Calculated properties

ZrCoCuAs [#141]; DFT-PBE; largest local spin magnetic moment μ_spin: 1.220 Bohr magnetons
SbFeCTe [#31]; hybrid DFT (HSE06); largest local spin magnetic moment μ_spin: 2.747 Bohr magnetons